First-principles data

[HSE06] monoclinic HfO2 [P21/c], Si on Hf's site next to Sn on Hf's site, charge +1, spin 1/2, about C1 symmetry, nucleus: Sn with 6 O at 1.99 to 2.11 Å, part of the defect, 4.86 Å from the atom with the most spin: spin density integrated over the atom's Voronoi cell = 0.000 electrons
[r²SCAN on HSE06 geometries] 3C-SiC [F-43m], C on Si's site next to a vacancy of Si, 3C polytype, charge -1, spin 3/2, about Cs symmetry, nucleus: C with 3 Si at 1.83 Å, 3.38 Å from the atom with the most spin, mean of 2 alike: spin density integrated over the atom's Voronoi cell = 0.569 electrons
[r²SCAN on HSE06 geometries] Si (silicon), pair made of substitutional antimony and substitutional gold, charge +1, spin 1/2, about Cs symmetry, nucleus: Si with 4 Si at 2.35 to 2.37 Å, 7.81 Å from the atom with the most spin, mean of 2 alike (remark: the ground state is unsure): spin density integrated over the atom's Voronoi cell = 0.017 electrons
[r²SCAN on HSE06 geometries] monoclinic ZrO2 [P21/c], Ti on Zr's site next to a vacancy of O, charge -1, spin 1/2, on the O site with 3 Zr at a mean 2.09 Å, about C1 symmetry, nucleus: O with 2 Zr at 2.03 to 2.12 Å and 1 Ti at 2.04 Å, 2.04 Å from the atom with the most spin: spin density integrated over the atom's Voronoi cell = 0.009 electrons